## YAlSiO5 (space group P21/c)
r2SCAN meta-GGA results
crystal density: 3.76 g/cm3
cohesive energy: 6.70 eV atom⁻¹

## F2 Nb1 O4 V1 (space group P-1, #2)
r2SCAN+rVV10 results
crystal density: 4.17 g/cm3
decomposition energy ΔE_d (compound minus competing phases): 25 meV atom⁻¹
cohesive energy: 5.99 eV atom⁻¹

## Sr5Ti3Si16N28 (space group P-43m)
r2SCAN meta-GGA results
crystal density: 4.09 g/cm3
decomposition energy ΔE_d (compound minus competing phases): 123 meV atom⁻¹
cohesive energy: 5.77 eV atom⁻¹
DOS(E_F): 0.09 per eV per atom

## Co2 Mg1 O3 (space group P-3m1, #164)
r2SCAN+U results
crystal density: 5.51 g/cm3
decomposition energy ΔE_d (compound minus competing phases): 5 meV atom⁻¹